{"compound": "[Mn(C3H2O4)(H2O)4] dissolved in water", "system": "octahedral, sextet, ligand bound by 2 carboxyl O; ligand, in any protonation state: malonate", "method": "B3LYP-D4/C-PCM with no outer waters", "Mn–O coordination distance for the bound carboxyl group [angstrom]": 2.115, "shortest Mn–O(water) distance [angstrom]": 2.249, "length of the longest manganese–water bond [angstrom]": 2.262}